DFT results

HSE06 gives the Sc-N pair (Sc_Hf–N_O) in monoclinic HfO2 (charge +1, spin 1/2, on the O site with 3 Hf at a mean 2.08 Å, about C1 symmetry, nucleus: Hf with 7 O at 2.07 to 2.26 Å, 3.1 Å from the atom with the most spin) (remark: the isotropic part lacks core polarization) an isotropic hyperfine coupling constant of ¹⁷⁷Hf of 18.3 MHz and a ¹⁷⁷Hf anisotropic hyperfine parameter b (A∥ = a + 2b) of 1.52 MHz.